- an extra Li atom in amorphous GeS2, charge +1, mean over cells: HSE06 on r2SCAN geometries (remark: not checked against measurements; a learned potential made the glass; the guest binds to a flaw of the glass in some cells) effective migration barrier over 10 Å, measured from the lowest site 0.40 eV
- copper incorporated on the ruthenium sublattice at the Σ5 (210) symmetric tilt grain boundary about [001] in CsCl-type RuAl, solute coverage 0.84 atoms/nm²: r2SCAN + Landauer transport (remark: this method missed its lab check on pure metals' clean boundaries; the solute hardly binds there; the solute's site lies off the boundary plane; may not be converged) ΔRA relative to the clean boundary 0.12 fΩ m², area-normalized resistance 1.93 fΩ m², average electron reflection coefficient 72.1 %, specific Landauer conductance (per unit area) 0.3731 ×10¹⁵ S/m²
- the reaction Rh(hfac)(CO)* → Rh(hfac)* + CO* on Rh(100), hfac: hexafluoroacetylacetonate: harmonic transition-state theory on optB88-vdW//rev-vdW-DF2 (remark: the same calculation in rev-vdW-DF2 missed its lab check on barriers; a bond is so stretched that an adsorbate may be little more than its pieces) log10 of the reverse rate constant in s⁻¹ at 300 °C, per site at unit coverages 10.9
- ordered AlSb0.125As0.875 (No. 216), Rh_Al center, ordered alloy, 16e site, 3 As + 1 Sb neighbours at a mean 2.49 Å: DFT-HSE06 highest stable defect charge state 1 e, lowest thermodynamically stable charge state -1 e
- polar orthorhombic (Pca21) Hf0.5Zr0.5O2, (011) film at +3% biaxial strain, one quasi-random Hf16Zr16O64 cell, uniform polarization reversal with oxygen crossing the cation planes, through Pbcm: r2SCAN+rVV10 average displacement of the anions with respect to the cations 0.777 angstrom, mean effective charge of an anion over its switching displacement -2.06 e
- cubic In2O3, Te_O center, μ_tot(q = +4) = 0 μB, μ_tot(q = +3) = 1 μB: HISS + one-dimensional multiphonon theory with HSE06 coupling (remark: it has rearranged away from the named sites; one charge is never the lowest (negative U); from an extrapolated curve; near or past the s-wave limit, so it only shows fast capture; such values missed their lab check badly, and real capture can be far faster) σ_n(T = 300 K) for direct multiphonon capture of an electron at a defect of charge +4 2.6e-13 cm²
- an extra In atom in densified amorphous SiO2, charge 0, mean over cells' lowest sites: PBEsol on r2SCAN geometries (remark: not checked against measurements; the glass is a bond-switching model) incorporation energy with respect to bulk In 2.60 eV, formation energy with μ_In set to the energy of an isolated In atom -0.13 eV
- hydrogen-terminated Ge(110) surface, reaction Si2H6(g) + H* → Si2H5* + H2(g) (exchange with a surface group; the molecule's Si atom gives one of its own H atoms to the leaving group, and takes the surface's) at a surface Ge atom, cell cross-section 1.36 nm² parallel to the surface: HSE06-D3(BJ)//r2SCAN+rVV10 (remark: not checked against measurements) activation barrier from the adsorbed state 2.13 eV, saddle-point energy relative to the separated reactants 1.78 eV, E_a,rev (from adsorbed products) 2.36 eV, overall energy barrier including desorption (largest rise from any state to a later one) 2.13 eV